Formula & Symmetry & System & Theory & Remark & Result \\
\hline
Ru(0001)-(1×1)-H with H in all fcc hollows & - & F atom (bonded to Ru of the surface; F-surface Ru 2.10 Å) of reacted ClF3 (split into ClF2 (on Ru) and F (on Ru)), coverage = 0.99/nm2 & r²SCAN ΔSCF on r²SCAN+rVV10 geometries & not checked against measurements; other products may be lower & F 1s BE shift (adsorbate-free surface's work function added, ref. average of the inequivalent Cl-bonded F atoms in ClF$_{3}$ gas) -5.67 eV; initial-state part of the F 1s shift (relative to F bonded to Cl in gaseous ClF3, the mean over its unlike such atoms, after adding the adsorbate-free surface's work function) -2.26 eV; final-state (screening) part of the F 1s shift (relative to F bonded to Cl in gaseous ClF3, the mean over its unlike such atoms, after adding the adsorbate-free surface's work function) -3.41 eV \\
Si(100)-(2×1) with one OH and one H coadsorbed on each dimer in a non-alternating arrangement along the row & - & F atom (bonded to 2 Si of the surface) of reacted NF3 (split into N (on Si) and 3 × F (on Si)), coverage = 0.85/nm2 & r²SCAN ΔSCF on r²SCAN+rVV10 geometries & not checked against measurements; other products may be lower & F 1s BE shift (reference: F attached to N in NF$_{3}$ vapor) -2.96 eV; F 1s initial-state shift vs. N-bound F in NF$_{3}$(g) -0.30 eV; final-state relaxation contribution to the F 1s chemical shift from fluorine bonded to nitrogen in the free NF$_{3}$ molecule -2.66 eV \\
sinoite (Si$_{2}$N$_{2}$O) & - & O-site F, charge -1, atom: F with 1 Si at 1.77 Å, part of the defect & HSE06 ΔSCF on r²SCAN geometries & such values missed their lab check, which had only other elements & F 1s core-level binding energy shift relative to substitutional F on the O site in charge state +1 -5.89 eV \\
surface-hydroxylated m-HfO$_{2}$(-111) (2.3 OH_t and 2.3 OH_br per nm²) & - & F atom (bonded to C, and to Hf of the surface; one of 2 alike) of intact adsorbed octafluorocyclobutane, coverage = 0.76/nm2 & HSE06 ΔSCF on r²SCAN+rVV10 geometries & not checked against measurements & F 1s BE shift (reference: F attached to C in C$_{4}$F$_{8}$ vapor) -0.64 eV \\
bare Mo(110) & - & F atom (bonded to 3 Mo of the surface) of adsorbed atomic F, coverage 0.89 per nm² & RPBE ΔSCF on r²SCAN+rVV10 geometries & not checked against measurements & ΔBE(F 1s) vs. F bonded to H in HF(g) (adsorbate-free surface work function Φ added) -5.27 eV \\
Ir(111) surface with a 1/4 ML (2×2) oxygen overlayer in fcc hollow sites & - & F atom (bonded to C, and to Ir of the surface) of intact adsorbed hexafluorobutadiene, coverage = 0.98/nm2 & RPBE ΔSCF on r²SCAN+rVV10 geometries & not checked against measurements; at best metastable, as a reacted form is lower; a bond of the surface opens & core-level shift (CLS) of F 1s, after addition of the surface's pre-adsorption work function, with respect to F bonded to C and 1.31 Å from its heavy neighbour in the free C$_{4}$F$_{6}$ molecule -4.27 eV \\
clean α-Al$_{2}$O$_{3}$(0001) & - & F atom (in F4W; bonded to W, and to Al of the surface) of reacted WF6 (split into F4W (on Al and O) and 2 × F (on Al)), coverage = 0.73/nm2 & PBEsol ΔSCF on r²SCAN+rVV10 geometries & not checked against measurements; other products may be lower & F 1s BE shift (reference: F attached to W in WF$_{6}$ vapor) -1.99 eV \\
α-quartz SiO$_{2}$ & P3$_{2}$21, #154 & pair made of O-site F and Si-site B, charge 0, atom: F with 1 Si at 1.59 Å, part of the defect & PBEsol ΔSCF on r²SCAN geometries & such values missed their lab check, which had only other elements & F 1s core-level binding energy shift relative to substitutional F on the O site in charge state +1 -3.53 eV \\
uncovered (111) face of rhodium & - & F atom (bonded to Ta; one of 3 alike) of intact adsorbed TaF5, coverage = 1.01/nm2 & RPBE ΔSCF on r²SCAN+rVV10 geometries & not checked against measurements & core-level shift (CLS) of F 1s, after addition of the surface's pre-adsorption work function, with respect to F bonded to Ta and 1.88 Å from its heavy neighbour in the free TaF$_{5}$ molecule -3.04 eV \\
TiN(111) with a complete O monolayer at the would-be N positions and 1/3 ML of H bound to O & - & F atom (bonded to Mo; F-Mo 1.85 Å; one of 2 alike) of intact adsorbed MoF6, coverage = 1.08/nm2 & PBEsol ΔSCF on r²SCAN+rVV10 geometries & not checked against measurements; an idealized termination; may be in another magnetic state; a bond of the surface opens; a charge-transfer final state, so the main line may lie higher & ΔBE(F 1s) vs. F bonded to Mo in MoF$_{6}$(g) (adsorbate-free surface work function Φ added) -5.83 eV \\
bare W(110) & - & F atom (bonded to 2 W of the surface; one of 2 alike) of reacted F2 (split into 2 × F (on W)), coverage 0.88 per nm² & RPBE ΔSCF on r²SCAN+rVV10 geometries & not checked against measurements; other products may be lower & F 1s BE shift vs. F bound to F in F$_{2}$(g), with the adsorbate-free surface's work function added -7.61 eV \\
Si$_{0.5}$Ge$_{0.5}$(100)-(2×1) with the dangling bond of every dimer atom saturated by one H & - & F atom (bonded to Si of the surface; F-surface Si 1.65 Å) of reacted ClF3 (split into Cl (on Si) and 3 × F (on Si)), coverage = 0.82/nm2 & PBEsol ΔSCF on r²SCAN+rVV10 geometries & not checked against measurements; one random arrangement of the alloy; other products may be lower & F 1s core-level shift vs. the mean of the non-equivalent Cl-bonded F sites in gaseous ClF$_{3}$ -2.95 eV \\